{"compound": "substrate-free HfO2 film 4 cation layers thick, cut parallel to the (001) plane of the non-polar Pbcn crystal", "system": "indexed on a 4.9 × 5.7 × 5.2 Å cell, bare", "method": "r2SCAN on r2SCAN+rVV10 geometries", "remark": "not checked against measurements", "surface formation energy (mean of both faces) [J/m²]": 1.78, "energy above the bulk monoclinic (P21/c) polymorph [meV per cation]": 871.3, "energy of the uncleaved crystal above the bulk monoclinic phase (space group P21/c) [meV per cation]": 92.7, "size of the vacuum-level shift from one face to the other [eV]": 0.00}
{"compound": "slab model of the monoclinic ZrO2 (-111) surface (P21/c, free-standing, 5 cation layers)", "system": "with 1 H2O taken up on each face per 44 Å² cell", "method": "one-shot HSE06 on r2SCAN+rVV10 orbitals and geometries", "remark": "the same calculation in r2SCAN+rVV10 missed its lab check", "surface formation energy (mean of both faces, relative to the crystal and free H2O at 0 K) [J/m²]": 0.62, "ΔE_ads per H2O vs. the bare slab (exothermic if negative) [eV]": -1.170}
{"compound": "isolated slab with 6 metal-atom layers built from bulk P42/nmc Hf0.5Zr0.5O2 in the (001) orientation", "system": "indexed on a 3.6 × 3.6 × 5.2 Å cell, Hf and Zr in alternate planes, with 2 × (O added as a peroxide) on each face per 26 Å² cell", "method": "r2SCAN+rVV10", "remark": "not checked against measurements", "surface formation energy (mean of both faces, relative to the crystal and free O2 at 0 K) [J/m²]": 2.07, "total energy referenced to the bulk monoclinic (P21/c) crystal and isolated O2 molecules at T = 0 K [meV per cation]": 647.0, "energy of the uncleaved crystal above the bulk monoclinic phase (space group P21/c) [meV per cation]": 94.5, "ΔE per O added as peroxide (from bare film + O2, ΔE < 0 favourable) [eV]": 0.296, "size of the vacuum-level shift from one face to the other [eV]": 0.00, "IP − IP_bare (each from the bulk valence band edge and averaged over both faces) [eV]": 1.18}